First-principles data

orthorhombic ZnSb$_{2}$O$_{5}$ [Pbca] was studied in HSE06, where its theoretical minimum direct band gap equals 2.55 eV.

β-Ga$_{2}$O$_{3}$ [C2/m] was studied in HSE06, where its theoretical minimum direct band gap equals 4.17 eV, its theoretical density equals 5.91 g cm⁻³ and its energy relative to competing phases equals -315 meV per atom. Experimentally, it has a smallest direct gap of 4.9 eV (β, ARPES) and a density of 5.88 g/cm³ (beta).